- tetragonal Ba5Co2N4 (P4/ncc, #130), temperature: 300: r²SCAN four-phonon contribution to the total scattering rate of heat-carrying phonons at 300 K (BTE, r2SCAN) 10.5 %, Λ50 at 300 K (phonon BTE, r2SCAN) 27.5 nm
- magnesiochromite (magnesium chromite), temperature: 300: r²SCAN four-phonon contribution to the total scattering rate of heat-carrying phonons at 300 K (BTE, r2SCAN) 4.8 %, Λ50 at 300 K (phonon BTE, r2SCAN) 222.8 nm
- orthorhombic Rb6Cr7Te10 (Amm2, #38), temperature: 300: r²SCAN four-phonon contribution to the total scattering rate of heat-carrying phonons at 300 K (BTE, r2SCAN) 19.0 %, Λ50 at 300 K (phonon BTE, r2SCAN) 5.1 nm
- AlMo(BO3)2 (R-3), temperature: 300: r²SCAN four-phonon contribution to the total scattering rate of heat-carrying phonons at 300 K (BTE, r2SCAN) 2.2 %, Λ50 at 300 K (phonon BTE, r2SCAN) 92.6 nm
- BaMnO3 (Pnma), temperature: 300: r²SCAN four-phonon contribution to the total scattering rate of heat-carrying phonons at 300 K (BTE, r2SCAN) 14.7 %, Λ50 at 300 K (phonon BTE, r2SCAN) 24.5 nm
- monoclinic KMoF4 (P21/c, #14), temperature: 300: r²SCAN four-phonon contribution to the total scattering rate of heat-carrying phonons at 300 K (BTE, r2SCAN) 14.4 %, Λ50 at 300 K (phonon BTE, r2SCAN) 11.9 nm
- orthorhombic AgGeSbO5 (Pna21, #33), temperature: 300: r2SCAN+rVV10 four-phonon contribution to the total scattering rate of heat-carrying phonons at 300 K (BTE, r2SCAN) 20.2 %, Λ50 at 300 K (phonon BTE, r2SCAN) 1.3 nm
- ZnPtO2 (P-4m2), temperature: 300: r²SCAN four-phonon contribution to the total scattering rate of heat-carrying phonons at 300 K (BTE, r2SCAN) 9.0 %, Λ50 at 300 K (phonon BTE, r2SCAN) 66.5 nm
- hexagonal BiNb3S6 (P6322, #182), temperature: 300: r²SCAN four-phonon contribution to the total scattering rate of heat-carrying phonons at 300 K (BTE, r2SCAN) 4.6 %, Λ50 at 300 K (phonon BTE, r2SCAN) 25.8 nm
- trigonal Be4VS5 (P3m1, #156), temperature: 300, grain: 20: r2SCAN+rVV10 four-phonon contribution to the total scattering rate of heat-carrying phonons at 300 K (BTE, r2SCAN) 10.3 %, Λ50 at 300 K (phonon BTE, r2SCAN) 27.9 nm
- 2H-WSe2 (P63/mmc), temperature: 300: r2SCAN+rVV10 four-phonon contribution to the total scattering rate of heat-carrying phonons at 300 K (BTE, r2SCAN) 3.0 %, Λ50 at 300 K (phonon BTE, r2SCAN) 159.5 nm
- Ca4ZnAl2Si3Te2 (P63/mmc), temperature: 300: r²SCAN four-phonon contribution to the total scattering rate of heat-carrying phonons at 300 K (BTE, r2SCAN) 6.5 %, Λ50 at 300 K (phonon BTE, r2SCAN) 28.4 nm